Relaxed structures from a DFT study of Pd on In's site in InAl3As4 (P-43m)

They can include metastable forms and reference structures, such as a clean host or a free molecule. Learned potentials proposed many of the starting structures, and made any amorphous part.

A periodic cell (Al36As48In11Pd, atomic moments summing to 1.8 μB), relaxed in r2SCAN:
96
Lattice="5.7807 11.5614 5.7807 5.7807 5.7807 -11.5614 -5.7807 11.5614 -5.7807" pbc="T T T"
Pd 0 17.338 -17.334
As 1.431 18.786 -15.907
Al 0.007 14.483 -14.477
Al 2.86 17.337 -14.48
Al 2.893 11.552 -14.446
As 4.267 13.077 -13.073
As 1.503 15.842 -13.06
As 4.251 18.851 -13.089
As 4.262 24.629 -13.077
In -0.004 11.575 -11.56
In 5.779 11.577 -11.562
Al 2.89 14.457 -11.56
In -0.002 17.352 -11.564
In 5.777 17.357 -11.563
Al 2.886 20.229 -11.563
In 5.779 23.138 -11.562
Al 2.92 8.647 -11.543
As 4.279 10.071 -10.058
As -1.5 15.844 -10.059
As 4.278 15.844 -10.058
As 1.507 18.849 -10.051
As 4.282 21.617 -10.065
As 1.51 13.075 -10.048
As 7.29 13.072 -10.05
As 7.305 18.846 -10.035
As 7.293 24.627 -10.046
Al 2.912 5.795 -8.694
Al 5.767 8.648 -8.699
Al -0.007 8.682 -8.666
Al 2.889 11.559 -8.668
Al 0.001 14.461 -8.668
Al 5.781 14.456 -8.673
Al 2.888 17.34 -8.668
Al 0.003 20.235 -8.671
Al 5.784 20.232 -8.668
Al 2.894 23.118 -8.674
Al -2.916 11.576 -8.645
Al 8.7 17.336 -8.64
As 4.266 7.298 -7.285
As 7.279 10.037 -7.303
As 1.501 10.062 -7.28
As -1.506 13.08 -7.292
As 4.268 13.079 -7.292
As 1.501 15.846 -7.272
As 7.279 15.841 -7.285
As 4.265 18.857 -7.288
As 1.5 21.626 -7.282
As 7.3 21.598 -7.269
As 4.271 24.649 -7.309
Al 2.893 2.901 -5.784
In -0.001 5.794 -5.781
Al -2.92 8.704 -5.77
Al 2.891 8.679 -5.777
In -0.004 11.571 -5.781
In 5.789 11.571 -5.793
Al -2.921 14.428 -5.79
Al 2.888 14.454 -5.774
Al 8.694 14.481 -5.788
In -0.014 17.353 -5.769
In 5.782 17.353 -5.783
Al 2.882 20.236 -5.776
As 1.511 7.295 -4.268
As -1.501 10.062 -4.277
As 4.287 10.066 -4.278
As 1.508 13.068 -4.271
As 7.308 13.083 -4.279
As -1.524 15.817 -4.282
As 4.278 15.846 -4.28
As 10.116 15.908 -4.339
As 7.278 18.858 -4.267
As 4.253 21.629 -4.264
As 1.499 18.865 -4.25
Al 0.017 2.867 -2.858
Al 2.891 5.778 -2.89
Al -0.001 8.677 -2.888
Al 2.891 11.559 -2.89
Al -0.004 14.449 -2.892
Al 5.782 14.455 -2.897
Al 2.886 17.338 -2.884
Al -0.012 20.263 -2.863
As 1.503 4.29 -1.499
As 4.267 7.298 -1.51
As 1.502 10.063 -1.5
As 4.27 13.076 -1.513
As 1.496 15.836 -1.497
As 7.294 15.846 -1.523
As 4.249 18.87 -1.505
As 1.435 21.692 -1.441
Al 2.887 8.675 0.004
In 5.776 11.572 0.002
Al 2.891 14.451 0.006
As 4.274 10.062 1.5
As 7.291 13.076 1.5
As 4.29 15.816 1.522
Al 2.885 5.771 2.887
As 4.352 12.997 4.354

A periodic cell (Al36As48In11Pd, charge +2, atomic moments summing to 0.6 μB), relaxed in r2SCAN:
96
Lattice="5.7807 11.5614 5.7807 5.7807 5.7807 -11.5614 -5.7807 11.5614 -5.7807" pbc="T T T"
Al 0.045 14.49 -14.463
Al 2.9 11.565 -14.436
As 4.272 13.089 -13.067
As 4.261 18.864 -13.074
As 4.257 24.631 -13.074
As 1.511 15.849 -13.041
Pd 5.769 5.808 -11.563
In -0.012 11.602 -11.555
In 5.78 17.363 -11.558
Al 2.88 20.236 -11.562
In 5.772 23.142 -11.558
Al 2.89 8.675 -11.527
Al 2.898 14.462 -11.544
In 0.005 17.363 -11.55
As 4.281 10.074 -10.066
As -1.5 15.85 -10.053
As 4.274 15.863 -10.051
As 4.273 21.629 -10.063
As 1.51 13.079 -10.043
As 7.288 13.088 -10.048
As 1.504 18.865 -10.045
As 7.29 18.878 -10.042
As 7.292 24.627 -10.045
Al 2.892 5.854 -8.687
Al 5.737 8.649 -8.7
Al -0.022 8.709 -8.652
Al -2.909 11.637 -8.658
Al 2.888 11.567 -8.663
Al 8.651 11.555 -8.686
Al 0.014 14.484 -8.665
Al 5.766 14.465 -8.676
Al 8.653 17.34 -8.674
Al 2.884 17.36 -8.66
Al 5.771 20.249 -8.661
Al 2.893 23.138 -8.685
As 4.27 7.302 -7.273
As 7.276 10.029 -7.32
As 1.506 10.068 -7.279
As -1.488 13.085 -7.289
As 4.265 13.088 -7.288
As 1.502 15.868 -7.261
As 7.26 15.866 -7.29
As 4.25 18.885 -7.278
As 7.292 21.614 -7.266
As 1.496 21.652 -7.287
As 4.271 24.667 -7.315
As 10.11 18.764 -7.214
Al 2.903 2.929 -5.795
In 0.004 5.814 -5.78
Al 2.895 8.7 -5.769
In 0.014 11.584 -5.773
In 5.79 11.581 -5.808
Al -2.912 14.433 -5.821
Al 2.884 14.472 -5.767
Al 8.678 14.498 -5.83
In -0.025 17.368 -5.76
In 5.755 17.374 -5.784
Al 2.859 20.264 -5.774
Al -2.898 8.705 -5.728
As 1.518 7.3 -4.267
As -1.476 10.067 -4.267
As 4.294 10.084 -4.276
As -4.335 12.939 -4.342
As 1.513 13.083 -4.264
As 7.31 13.106 -4.29
As -1.538 15.813 -4.278
As 4.264 15.872 -4.275
As 10.144 15.94 -4.347
As 7.256 18.877 -4.27
As 4.235 21.646 -4.256
As 1.484 18.893 -4.231
Al 0.031 2.89 -2.876
Al 2.897 5.787 -2.889
Al 0.017 8.68 -2.876
Al 5.785 8.691 -2.889
Al -2.877 11.531 -2.878
Al 2.899 11.576 -2.887
Al -0.006 14.455 -2.89
Al 5.773 14.48 -2.91
Al 2.87 17.357 -2.871
Al -0.058 20.285 -2.862
As 1.498 4.292 -1.496
As 4.27 7.305 -1.507
As 1.51 10.078 -1.498
As 4.275 13.101 -1.515
As 1.49 15.849 -1.494
As 7.296 15.86 -1.537
As 4.247 18.881 -1.497
As 1.433 21.724 -1.395
In 0 5.812 0
Al 2.884 8.683 -0.003
In 5.767 11.591 -0.01
Al 2.891 14.467 0.004
As 4.262 10.087 1.496
As 7.284 13.096 1.486
As 4.291 15.827 1.524

A periodic cell (Al18As24In5Pd, charge -3), relaxed in r2SCAN with forces of up to 0.15 eV/Å left:
48
Lattice="-5.7807 -5.7807 5.7807 -5.7807 5.7807 5.7807 -5.7807 0 -11.5614" pbc="T T T"
Al -8.642 0.036 -8.698
As -7.331 1.593 -7.262
Al -8.713 -2.881 -5.782
In -11.557 0.003 -5.782
In -5.796 0.063 -5.812
Al -8.807 3.056 -5.791
Pd -10.706 4.929 -4.918
As -10.177 -4.226 -4.395
As -7.283 -1.466 -4.293
As -10.059 1.529 -4.274
Al -11.579 3.054 -3.024
Al -11.561 -2.881 -2.926
Al -5.8 -2.849 -2.876
Al -8.677 0.025 -2.895
Al -2.805 0.132 -2.812
As -7.331 -4.273 -1.541
As -10.071 -1.467 -1.497
As -4.255 -1.463 -1.534
As -7.282 1.546 -1.503
As -13.047 1.592 -1.546
As -10.052 4.309 -1.5
Al -8.666 -2.851 -0.006
In -5.75 0.031 0.001
In -11.602 0.056 -0.02
Al -8.674 2.945 0.019
As -1.517 -1.36 1.408
As -10.046 -4.248 1.506
As -13.066 -1.465 1.514
As -7.272 -1.468 1.506
As -10.065 1.537 1.515
As -4.265 1.566 1.488
As -7.301 4.322 1.529
Al -14.6 0.058 2.747
Al -11.54 -2.838 2.884
Al -8.663 0.037 2.9
Al -5.736 2.961 2.911
Al -5.854 -2.929 2.969
As -4.277 -1.464 4.238
As -10.042 -1.471 4.298
As -7.277 1.555 4.28
As -7.106 -4.405 4.448
Al -8.578 -2.929 5.707
In -11.579 0.047 5.784
Al -8.654 2.959 5.818
As -7.315 -1.461 7.284
As -10.075 1.56 7.284
Al -8.699 0.036 8.693
As -10.146 -1.361 10.045

A periodic cell (Al18As24In5Pd, charge +2, net moment 1 μB), relaxed in HSE06:
48
Lattice="-5.7807 -5.7807 5.7807 -5.7807 5.7807 5.7807 -5.7807 0 -11.5614" pbc="T T T"
As -7.297 1.533 -7.257
Al -8.655 -2.895 -5.869
In -5.778 -0.006 -5.76
Al -8.653 2.929 -5.725
As -10.123 -4.392 -4.421
As -13.06 -1.486 -4.273
As -7.321 -1.539 -4.3
As -10.041 1.511 -4.288
Al -11.489 2.968 -2.955
Al -11.611 -2.929 -2.931
Al -2.902 -0.064 -2.864
Al -8.664 -0.011 -2.901
Al -14.407 0.077 -2.931
Al -5.762 2.868 -2.87
As -10.041 -1.569 -1.563
As -13.014 1.564 -1.579
As -7.316 -4.289 -1.547
As -4.34 -1.504 -1.505
As -7.283 1.487 -1.497
As -10.044 4.295 -1.496
As -15.816 -1.356 -1.44
In -11.527 -0.001 -0.068
Al -8.669 -2.92 -0.003
Al -8.668 2.875 -0.003
In -5.805 -0.002 0.056
As -1.525 -1.352 1.444
As -10.026 -4.289 1.538
As -12.996 -1.499 1.493
As -10.051 1.488 1.492
As -7.293 4.3 1.489
As -7.292 -1.567 1.553
As -4.329 1.565 1.574
Al -5.735 -2.932 2.926
Al -14.435 -0.068 2.856
Al -8.673 -0.012 2.893
Al -2.933 0.08 2.927
Al -11.581 2.867 2.86
Al -5.851 2.969 2.947
As -10.02 -1.539 4.288
As -4.278 -1.494 4.265
As -7.3 1.513 4.282
As -7.23 -4.389 4.427
In -11.554 -0.005 5.748
Al -8.683 2.931 5.722
In -5.778 0.023 5.775
Pd -5.782 5.713 5.778
Al -8.687 -2.89 5.865
As -10.043 1.533 7.257

A periodic cell (Al18As24In5Pd, charge +1), relaxed in HSE06:
48
Lattice="-5.7807 -5.7807 5.7807 -5.7807 5.7807 5.7807 -5.7807 0 -11.5614" pbc="T T T"
As -7.284 1.516 -7.289
Al -8.644 -2.908 -5.87
In -5.771 -0.007 -5.779
Al -8.615 2.933 -5.764
As -10.075 -4.444 -4.493
As -13.038 -1.505 -4.29
As -7.317 -1.527 -4.312
As -10.038 1.544 -4.306
Al -11.571 -2.988 -2.994
Al -11.522 3.028 -3.009
Al -8.674 0.003 -2.915
Al -14.364 0.06 -2.939
Al -5.751 2.874 -2.869
Al -2.915 -0.049 -2.837
As -10.045 -1.58 -1.586
As -12.984 1.584 -1.604
As -7.316 -4.292 -1.543
As -4.357 -1.507 -1.496
As -7.286 1.49 -1.495
As -10.035 4.296 -1.519
As -15.726 -1.312 -1.426
In -11.521 0.001 -0.087
Al -8.669 -2.911 -0.002
Al -8.667 2.887 0
In -5.812 0.002 0.075
As -1.608 -1.299 1.421
As -10.029 -4.294 1.533
As -12.977 -1.504 1.489
As -10.052 1.49 1.491
As -7.301 4.304 1.515
As -7.287 -1.577 1.578
As -4.355 1.583 1.598
Al -14.425 -0.056 2.83
Al -8.663 0.003 2.906
Al -2.974 0.064 2.936
Al -11.591 2.874 2.862
Al -5.776 -2.993 2.989
Al -5.82 3.025 3
As -10.026 -1.521 4.302
As -4.302 -1.511 4.28
As -7.302 1.545 4.302
As -7.279 -4.44 4.498
In -11.567 -0.001 5.769
In -5.777 0.03 5.775
Al -8.719 2.936 5.764
Pd -5.777 5.63 5.769
Al -8.702 -2.9 5.863
As -10.055 1.516 7.288

A periodic cell (Al18As24In5Pd, net moment 3 μB), relaxed in HSE06:
48
Lattice="-5.7807 -5.7807 5.7807 -5.7807 5.7807 5.7807 -5.7807 0 -11.5614" pbc="T T T"
Al -8.645 0.015 -8.692
As -7.299 1.524 -7.276
Al -8.694 -2.91 -5.801
In -5.785 0.002 -5.781
Al -8.697 2.923 -5.773
As -10.129 -4.338 -4.35
As -7.302 -1.52 -4.289
As -10.051 1.504 -4.278
Al -11.58 -2.911 -2.919
Al -5.787 -2.893 -2.898
Al -8.67 -0.006 -2.895
Al -2.863 0 -2.866
Al -11.547 2.92 -2.922
As -7.298 -4.283 -1.522
As -10.057 -1.528 -1.526
As -4.279 -1.504 -1.511
As -13.06 1.527 -1.53
As -7.282 1.499 -1.505
As -10.052 4.282 -1.507
Al -8.668 -2.897 -0.002
In -11.562 -0.003 -0.026
In -5.773 -0.001 0.015
Al -8.669 2.891 -0.003
As -1.438 -1.433 1.436
As -10.042 -4.284 1.514
As -13.057 -1.502 1.504
As -7.278 -1.525 1.518
As -10.057 1.499 1.498
As -4.28 1.527 1.527
As -7.286 4.285 1.499
Al -11.553 -2.894 2.89
Al -5.762 -2.912 2.912
Al -14.475 -0.001 2.858
Al -8.669 -0.007 2.887
Al -5.794 2.923 2.916
As -7.211 -4.339 4.346
As -10.036 -1.522 4.28
As -4.259 -1.494 4.258
As -7.288 1.504 4.272
Pd -5.782 -5.778 5.782
Al -8.645 -2.91 5.796
In -11.55 0.001 5.769
In -5.778 -0.003 5.776
Al -8.643 2.92 5.769
As -7.3 -1.49 7.297
As -10.042 1.522 7.272
Al -8.695 0.016 8.688
As -10.127 -1.428 10.125

A periodic cell (Al18As24In5Pd, charge -1, net moment 2 μB), relaxed in HSE06:
48
Lattice="-5.7807 -5.7807 5.7807 -5.7807 5.7807 5.7807 -5.7807 0 -11.5614" pbc="T T T"
As -7.29 1.516 -7.286
Al -8.707 -2.936 -5.79
In -5.78 0 -5.792
Al -8.683 2.945 -5.821
As -10.154 -4.393 -4.415
As -13.047 -1.509 -4.293
As -7.306 -1.515 -4.297
As -10.06 1.549 -4.292
Al -11.551 -2.954 -2.958
Al -5.793 -2.885 -2.896
Al -14.422 0.001 -2.917
Al -8.683 0.015 -2.913
Al -11.595 2.968 -2.946
Al -2.851 0.019 -2.838
As -7.302 -4.284 -1.523
As -10.058 -1.529 -1.542
As -4.282 -1.504 -1.509
As -15.805 -1.385 -1.496
As -13.049 1.531 -1.539
As -7.281 1.499 -1.504
As -10.047 4.282 -1.52
Al -8.67 -2.887 -0.001
In -11.564 -0.003 -0.035
In -5.772 -0.003 0.025
Al -8.669 2.898 -0.002
As -10.04 -4.286 1.517
As -13.056 -1.501 1.502
As -7.277 -1.528 1.535
As -1.527 -1.374 1.486
As -10.059 1.5 1.499
As -4.292 1.53 1.533
As -7.291 4.285 1.514
Al -14.489 0.017 2.832
Al -11.548 -2.885 2.889
Al -8.655 0.015 2.905
Al -2.918 0.002 2.911
Al -5.746 2.968 2.938
Al -5.791 -2.956 2.953
As -10.034 -1.513 4.289
As -4.292 -1.512 4.286
As -7.281 1.549 4.287
As -7.193 -4.39 4.414
Al -8.637 -2.932 5.786
In -11.557 0.002 5.782
In -5.779 0.012 5.776
Al -8.653 2.947 5.818
Pd -5.776 5.628 5.771
As -10.05 1.516 7.281

A periodic cell (Al18As24In5Pd, charge -2, net moment 1 μB), relaxed in HSE06:
48
Lattice="-5.7807 -5.7807 5.7807 -5.7807 5.7807 5.7807 -5.7807 0 -11.5614" pbc="T T T"
As -7.334 1.509 -7.3
In -5.824 -0.01 -5.82
Al -8.733 2.962 -5.848
Al -8.745 -2.992 -5.746
As -10.116 -4.435 -4.315
As -7.321 -1.527 -4.302
As -10.078 1.539 -4.3
Al -11.538 -2.983 -2.952
Al -5.799 -2.884 -2.891
Al -8.701 0.005 -2.922
Al -2.898 0.024 -2.908
Al -11.629 2.952 -2.948
As -7.274 -4.281 -1.483
As -10.078 -1.521 -1.534
As -4.274 -1.511 -1.522
As -13.074 1.507 -1.529
As -7.297 1.495 -1.519
As -10.067 4.261 -1.52
Al -8.683 -2.88 -0.006
In -11.583 -0.009 -0.021
In -5.777 -0.011 0.001
Al -8.682 2.89 -0.007
As -10.092 -4.284 1.468
As -13.09 -1.508 1.504
As -7.281 -1.522 1.518
As -1.47 -1.358 1.456
As -10.067 1.495 1.504
As -4.288 1.506 1.51
As -7.295 4.263 1.502
Al -5.824 -2.987 2.938
Al -11.567 -2.884 2.873
Al -14.466 0.026 2.891
Al -8.662 0.004 2.904
Al -2.917 -0.049 2.886
Al -5.735 2.95 2.927
As -7.25 -4.439 4.303
As -4.304 -1.555 4.288
As -10.043 -1.528 4.283
As -7.287 1.539 4.281
Al -8.617 -2.989 5.73
In -11.538 -0.009 5.799
In -5.79 -0.016 5.769
Al -8.629 2.961 5.83
Pd -5.787 5.765 5.768
As -7.275 -1.552 7.255
As -10.03 1.51 7.282
Al -8.664 -0.049 8.657
As -10.109 -1.365 10.08

A periodic cell (Al18As24In5Pd, charge -3), relaxed in HSE06:
48
Lattice="-5.7807 -5.7807 5.7807 -5.7807 5.7807 5.7807 -5.7807 0 -11.5614" pbc="T T T"
As -7.303 1.486 -7.324
Al -8.736 2.91 -5.874
In -5.791 -0.003 -5.823
Al -8.751 -2.954 -5.733
As -10.166 -4.364 -4.364
As -7.294 -1.504 -4.293
As -10.076 1.515 -4.289
Al -11.533 -2.948 -2.956
Al -5.792 -2.873 -2.879
Al -8.695 0.004 -2.911
Al -11.659 2.904 -2.939
Al -2.834 0.061 -2.848
As -7.299 -4.282 -1.501
As -10.084 -1.5 -1.51
As -4.239 -1.52 -1.515
As -13.11 1.484 -1.5
As -7.292 1.506 -1.519
As -10.069 4.252 -1.544
Al -8.682 -2.871 -0.004
In -11.606 -0.01 0.001
In -5.755 -0.009 -0.021
Al -8.682 2.906 -0.007
As -10.068 -4.285 1.488
As -13.124 -1.518 1.497
As -7.276 -1.497 1.494
As -10.073 1.506 1.502
As -4.252 1.484 1.483
As -7.293 4.253 1.527
Al -2.84 -0.089 2.817
Al -14.528 0.062 2.831
Al -11.575 -2.872 2.862
Al -5.829 -2.95 2.939
Al -8.669 0.003 2.893
Al -5.706 2.9 2.92
As -7.2 -4.361 4.347
As -10.07 -1.504 4.276
As -4.276 -1.524 4.262
As -7.29 1.516 4.273
As -4.388 4.338 4.355
Al -8.613 -2.951 5.717
In -11.572 -0.002 5.803
In -5.79 -0.037 5.77
Al -8.625 2.914 5.86
As -7.184 4.349 7.181
As -7.304 -1.521 7.282
As -10.06 1.487 7.304
Al -8.741 -0.085 8.725
Pd -11.566 -0.002 11.541

A periodic cell (Al18As24In5Pd, charge +3), relaxed in HSE06:
48
Lattice="-5.7807 -5.7807 5.7807 -5.7807 5.7807 5.7807 -5.7807 0 -11.5614" pbc="T T T"
Al -8.671 0.095 -8.66
As -7.31 1.548 -7.239
Al -8.655 -2.877 -5.871
Pd -11.569 -5.767 -5.769
In -5.789 -0.004 -5.746
Al -8.679 2.922 -5.685
As -10.135 -4.361 -4.369
As -13.088 -1.467 -4.25
As -7.321 -1.546 -4.287
As -10.038 1.479 -4.271
Al -11.642 -2.885 -2.891
Al -2.905 -0.073 -2.892
Al -8.654 -0.026 -2.884
Al -11.453 2.926 -2.917
Al -5.768 2.859 -2.871
As -13.027 1.558 -1.56
As -7.31 -4.285 -1.546
As -10.036 -1.566 -1.547
As -4.332 -1.498 -1.51
As -7.284 1.488 -1.498
As -10.05 4.299 -1.476
As -15.919 -1.389 -1.413
In -11.528 -0.007 -0.056
Al -8.666 -2.927 -0.003
In -5.804 -0.002 0.042
Al -8.669 2.869 -0.005
As -1.444 -1.408 1.424
As -10.028 -4.283 1.535
As -7.292 -1.562 1.535
As -13.004 -1.494 1.5
As -10.05 1.49 1.492
As -7.289 4.303 1.466
As -4.315 1.561 1.562
Al -5.703 -2.888 2.881
Al -14.432 -0.077 2.883
Al -8.682 -0.03 2.874
Al -11.575 2.86 2.86
Al -5.892 2.93 2.91
As -4.251 -1.477 4.244
As -10.013 -1.555 4.273
As -7.302 1.477 4.265
As -7.205 -4.364 4.367
In -11.54 -0.01 5.731
Al -8.663 2.916 5.68
In -5.777 0.016 5.775
Al -8.679 -2.879 5.869
As -10.035 1.542 7.238
Al -8.668 0.097 8.656

A periodic cell (Al18As24In5Pd, charge -1), relaxed in HSE06:
48
Lattice="-5.7807 -5.7807 5.7807 -5.7807 5.7807 5.7807 -5.7807 0 -11.5614" pbc="T T T"
As -7.355 1.55 -7.271
Al -8.736 -3.023 -5.762
In -5.849 -0.005 -5.808
Al -8.724 3.029 -5.811
As -10.077 -4.523 -4.285
As -7.341 -1.547 -4.305
As -10.072 1.574 -4.303
Al -11.537 -3.014 -2.951
Al -14.366 0.006 -2.962
Al -2.94 -0.006 -2.955
Al -11.587 3.018 -2.953
Al -5.795 -2.887 -2.895
Al -8.697 0.015 -2.93
As -10.061 -1.539 -1.557
As -13.029 1.542 -1.556
As -7.243 -4.274 -1.465
As -4.296 -1.49 -1.522
As -7.291 1.491 -1.516
As -10.054 4.281 -1.486
Al -8.67 -2.88 -0.001
In -11.548 0 -0.04
In -5.787 -0.001 0.032
Al -8.669 2.881 -0.002
As -10.098 -4.276 1.46
As -13.042 -1.487 1.515
As -1.5 -1.244 1.499
As -10.049 1.492 1.513
As -4.311 1.542 1.549
As -7.285 4.284 1.48
As -7.274 -1.54 1.551
Al -5.802 -3.019 2.946
Al -11.547 -2.887 2.889
Al -14.4 -0.006 2.949
Al -8.642 0.014 2.922
Al -5.753 3.018 2.943
Al -2.974 0.008 2.955
As -7.267 -4.525 4.285
As -4.315 -1.572 4.311
As -9.999 -1.547 4.296
As -7.268 1.574 4.296
Al -8.604 -3.021 5.755
In -11.49 -0.004 5.797
In -5.779 0.008 5.776
Al -8.614 3.027 5.806
Pd -5.778 5.761 5.777
As -7.242 -1.57 7.243
As -9.986 1.548 7.264
As -10.057 -1.249 10.053

A periodic cell (Al18As24In5Pd, charge +1, net moment 2 μB), relaxed in HSE06:
48
Lattice="-5.7807 -5.7807 5.7807 -5.7807 5.7807 5.7807 -5.7807 0 -11.5614" pbc="T T T"
As -7.327 1.549 -7.253
Al -8.692 -2.945 -5.821
In -5.814 -0.004 -5.776
Al -8.699 2.968 -5.745
As -10.106 -4.424 -4.319
As -13.059 -1.514 -4.281
As -7.327 -1.546 -4.297
As -10.054 1.521 -4.287
Al -11.591 -2.94 -2.916
Al -8.674 -0.008 -2.907
Al -2.917 -0.042 -2.916
Al -5.768 2.876 -2.881
Al -11.515 2.965 -2.934
As -13.029 1.548 -1.56
As -7.28 -4.284 -1.509
As -10.05 -1.549 -1.547
As -4.314 -1.497 -1.516
As -7.288 1.487 -1.507
As -10.05 4.289 -1.483
Al -8.67 -2.908 -0.003
In -11.538 -0.001 -0.044
In -5.796 -0.003 0.035
Al -8.668 2.875 -0.003
As -10.06 -4.285 1.503
As -7.285 -1.551 1.541
As -13.024 -1.493 1.507
As -1.472 -1.334 1.465
As -10.049 1.49 1.502
As -7.286 4.293 1.475
As -4.312 1.548 1.552
Al -5.751 -2.945 2.912
Al -14.421 -0.042 2.909
Al -8.663 -0.009 2.898
Al -2.927 0.058 2.927
Al -11.575 2.875 2.872
Al -5.824 2.965 2.924
As -7.245 -4.426 4.324
As -10.011 -1.547 4.285
As -4.279 -1.52 4.275
As -7.285 1.522 4.279
Al -8.639 2.967 5.738
Pd -5.781 -5.778 5.781
Al -8.648 -2.94 5.817
In -11.52 -0.005 5.764
In -5.778 0.01 5.775
As -10.012 1.548 7.251
Al -8.633 0.055 8.63
As -10.092 -1.337 10.093

A periodic cell (Al18As24In5Pd, net moment 1 μB), relaxed in HSE06:
48
Lattice="-5.7807 -5.7807 5.7807 -5.7807 5.7807 5.7807 -5.7807 0 -11.5614" pbc="T T T"
As -7.324 1.546 -7.255
Al -8.72 -2.979 -5.806
In -5.812 -0.003 -5.778
Al -8.693 3.004 -5.791
As -10.157 -4.485 -4.396
As -13.021 -1.534 -4.316
As -7.339 -1.545 -4.306
As -10.063 1.573 -4.296
Al -11.566 -2.987 -2.954
Al -14.351 0.047 -2.99
Al -5.801 -2.895 -2.905
Al -8.689 0.013 -2.924
Al -2.887 -0.017 -2.881
Al -11.567 3.014 -2.947
As -10.056 -1.552 -1.565
As -13.023 1.552 -1.564
As -7.291 -4.284 -1.516
As -4.309 -1.492 -1.517
As -15.77 -1.278 -1.545
As -7.287 1.491 -1.507
As -10.05 4.292 -1.492
In -11.543 -0.002 -0.052
Al -8.67 -2.894 -0.001
In -5.792 -0.004 0.042
Al -8.668 2.885 -0.002
As -10.051 -4.286 1.51
As -13.029 -1.489 1.51
As -1.568 -1.269 1.535
As -10.052 1.492 1.502
As -7.287 4.297 1.485
As -7.279 -1.552 1.559
As -4.319 1.552 1.557
Al -11.541 -2.893 2.898
Al -14.454 -0.018 2.876
Al -8.65 0.012 2.916
Al -5.774 3.013 2.938
Al -5.774 -2.99 2.95
Al -2.988 0.052 2.983
As -10 -1.545 4.298
As -4.316 -1.536 4.307
As -7.277 1.572 4.29
As -7.19 -4.486 4.398
Al -8.622 -2.977 5.8
In -11.524 0 5.767
In -5.778 0.033 5.776
Al -8.645 3.003 5.787
Pd -5.777 5.531 5.775
As -10.016 1.545 7.253

A periodic cell (Al18As24In5Pd, charge +2, net moment 1 μB), relaxed in DD-RSH-CAM:
48
Lattice="-5.7807 -5.7807 5.7807 -5.7807 5.7807 5.7807 -5.7807 0 -11.5614" pbc="T T T"
As -7.3 1.536 -7.256
Al -8.659 -2.899 -5.87
In -5.779 -0.006 -5.76
Al -8.657 2.933 -5.726
As -10.126 -4.393 -4.423
As -13.062 -1.485 -4.271
As -7.324 -1.542 -4.3
As -10.04 1.512 -4.288
Al -11.49 2.972 -2.958
Al -11.612 -2.932 -2.934
Al -2.898 -0.064 -2.86
Al -8.665 -0.012 -2.902
Al -14.409 0.077 -2.93
Al -5.762 2.868 -2.87
As -7.319 -4.289 -1.551
As -10.041 -1.573 -1.566
As -13.014 1.568 -1.583
As -4.34 -1.506 -1.506
As -7.284 1.485 -1.497
As -10.043 4.294 -1.497
As -15.818 -1.352 -1.442
In -11.528 -0.001 -0.071
Al -8.669 -2.92 -0.003
Al -8.667 2.876 -0.004
In -5.803 -0.002 0.058
As -1.525 -1.35 1.445
As -10.023 -4.289 1.542
As -12.996 -1.499 1.494
As -10.05 1.488 1.492
As -7.293 4.3 1.489
As -7.292 -1.57 1.556
As -4.329 1.569 1.578
Al -5.734 -2.935 2.929
Al -14.44 -0.068 2.852
Al -8.672 -0.013 2.894
Al -2.931 0.08 2.925
Al -11.582 2.867 2.859
Al -5.851 2.973 2.951
As -10.016 -1.543 4.288
As -4.277 -1.493 4.263
As -7.3 1.514 4.282
As -7.226 -4.391 4.428
In -11.554 -0.005 5.747
Al -8.679 2.935 5.723
In -5.778 0.022 5.775
Pd -5.782 5.713 5.779
Al -8.683 -2.894 5.865
As -10.041 1.536 7.256

A periodic cell (Al18As24In5Pd, charge +1), relaxed in DD-RSH-CAM:
48
Lattice="-5.7807 -5.7807 5.7807 -5.7807 5.7807 5.7807 -5.7807 0 -11.5614" pbc="T T T"
As -7.285 1.519 -7.288
Al -8.646 -2.909 -5.871
In -5.771 -0.007 -5.779
Al -8.617 2.936 -5.765
As -10.077 -4.448 -4.498
As -13.039 -1.506 -4.288
As -7.319 -1.529 -4.312
As -10.038 1.546 -4.305
Al -11.57 -2.993 -2.998
Al -11.524 3.033 -3.014
Al -8.675 0.003 -2.915
Al -14.364 0.061 -2.939
Al -5.751 2.873 -2.868
Al -2.911 -0.049 -2.834
As -10.045 -1.584 -1.59
As -12.984 1.588 -1.607
As -7.319 -4.292 -1.546
As -4.357 -1.508 -1.498
As -7.286 1.489 -1.494
As -10.035 4.295 -1.52
As -15.725 -1.307 -1.425
In -11.522 0.001 -0.09
Al -8.669 -2.911 -0.002
Al -8.667 2.887 0
In -5.81 0.002 0.078
As -1.61 -1.295 1.42
As -10.026 -4.294 1.536
As -12.977 -1.504 1.49
As -10.052 1.489 1.491
As -7.301 4.304 1.515
As -7.287 -1.581 1.581
As -4.355 1.587 1.601
Al -14.429 -0.057 2.828
Al -8.662 0.003 2.907
Al -2.974 0.064 2.936
Al -11.591 2.874 2.861
Al -5.777 -2.997 2.993
Al -5.818 3.031 3.005
As -10.023 -1.524 4.301
As -4.302 -1.512 4.278
As -7.302 1.547 4.302
As -7.276 -4.445 4.504
In -11.567 -0.001 5.768
In -5.778 0.03 5.775
Al -8.717 2.939 5.764
Pd -5.776 5.627 5.771
Al -8.699 -2.902 5.863
As -10.054 1.519 7.287
